Calculated properties

* hydroxylated α-cristobalite SiO<sub>2</sub>(101) (single silanols, 4.9 OH/nm²), band of the C-C stretch of CH3 bonded to C (mixed with the rock of CH3 bonded to C; the higher in wavenumber of 2 such; 3 modes per cell) at the reacting site after the step O-H* + Hf(OiPr)4 → O-Hf(OiPr)3* + iPrOH, 1.6 nm² cell: r2SCAN+rVV10 (remark: not checked against measurements; the product may have lower forms) IR intensity per cell with the field normal to the surface 8.7 km/mol